Simulation summary

According to PBEsol+DMFT, MnTaMoIr (F-43m) has a largest lasting moment of a d shell in the paramagnet of 2.929 μB and a largest instantaneous moment of a d shell of 3.272 μB.
At the PBEsol+DMFT level, ScRuCuSn (F-43m) shows a largest lasting moment of a d shell in the paramagnet of 0.174 μB, a largest instantaneous moment of a d shell of 1.441 μB and a mass enhancement of the quasiparticles of 1.126.
At the PBEsol+DMFT level, Co2PtPd (Pmmm) shows a largest lasting moment of a d shell in the paramagnet of 1.557 μB, a largest instantaneous moment of a d shell of 1.883 μB and a mass enhancement of the quasiparticles of 4.302.
According to PBEsol+DMFT, Co3AlNi4 (P2/m) has a largest lasting moment of a d shell in the paramagnet of 0.869 μB, a largest instantaneous moment of a d shell of 1.602 μB and a mass enhancement of the quasiparticles of 2.208.
According to PBEsol+DMFT, Mn4PtNi5 (C2/m) has a largest lasting moment of a d shell in the paramagnet of 3.557 μB and a largest instantaneous moment of a d shell of 3.713 μB.
According to PBEsol+DMFT, Co4CO (Fdd2) has a largest lasting moment of a d shell in the paramagnet of 0.880 μB, a largest instantaneous moment of a d shell of 1.657 μB and a mass enhancement of the quasiparticles of 2.225.
According to PBEsol+DMFT, MnFePtNi5 (P4/mmm) (in the unit cell of MnFeCoNi5) has a largest lasting moment of a d shell in the paramagnet of 3.288 μB and a largest instantaneous moment of a d shell of 3.508 μB.
At the PBEsol+DMFT level, WIrCo2 (Cmcm) (-1.6% isotropic strain within the (010) plane) shows a largest lasting moment of a d shell in the paramagnet of 0.231 μB, a largest instantaneous moment of a d shell of 1.455 μB and a mass enhancement of the quasiparticles of 1.395.